We ran r2SCAN on ordered Cd₀.₇₅Zn₀.₂₅S (#160) and found that its lowest optical phonon frequency at Γ (imaginary shown as negative) is 33.84 cm-1, its average lattice thermal conductivity at 300 K is 7.485 W m⁻¹ K⁻¹, its lattice thermal conductivity perpendicular to the c axis at 300 K is 7.782 W m⁻¹ K⁻¹ and its κl,avg (300 K, no isotope scattering) is 7.755 W m⁻¹ K⁻¹.

When Ca₂O₂Br₃ (#12) is calculated with r2SCAN, the mean separation ⟨d⟩ between bromine and its 3 closest neighbors is 2.955 Å.